Computed values

At the r²SCAN+U, with HSE06's ε∞ level, kagome-staircase Ni₃V₂O₈ shows an εs of 9.